Computed values

BaZnSi3 [I4mm] | r2SCAN meta-GGA | basal-plane ρe-ph at 300 K: 14.67 micro-ohm cm | ρc (phonon-limited, 300 K): 129.0 micro-ohm cm | electron-phonon coupling parameter: 0.622 | mean free path le of conduction electrons at 300 K: 7.078 nm
Hf2ZrAl [P4/mmm] | r2SCAN meta-GGA | basal-plane ρe-ph at 300 K: 40.31 micro-ohm cm | ρc (phonon-limited, 300 K): 34.57 micro-ohm cm | electron-phonon coupling parameter: 0.455 | mean free path le of conduction electrons at 300 K: 4.001 nm
D022 TaPd3 | r2SCAN meta-GGA | basal-plane ρe-ph at 300 K: 8.998 micro-ohm cm | ρc (phonon-limited, 300 K): 12.47 micro-ohm cm | electron-phonon coupling parameter: 0.181 | mean free path le of conduction electrons at 300 K: 16.05 nm
HfNi2Si2 [I4/mmm] | r2SCAN meta-GGA | basal-plane ρe-ph at 300 K: 15.54 micro-ohm cm | ρc (phonon-limited, 300 K): 8.368 micro-ohm cm | electron-phonon coupling parameter: 0.303 | mean free path le of conduction electrons at 300 K: 8.799 nm